| Compound | Case | Theory | Remark | ¹⁷O C_Q [MHz] |
|---|---|---|---|---|
| amorphous InGaZnO4 | O atom (bonded to 2 Ga and 1 Zn; 2.51 Å from the defect) at an O vacancy holding one H (charge -1; as H on metal; the missing O was bonded to 2 Ga and 2 Zn; nearest metals Zn at 2.0 Å, Ga at 2.0 Å, Zn at 2.0 Å, Ga at 2.4 Å and Zn at 3.3 Å) | LAK on r2SCAN geometries | such values missed their lab check; a learned potential made the glass; metals trap two of the electrons, and in HSE06 such forms are almost never as stable as charge +1 | 2.83 |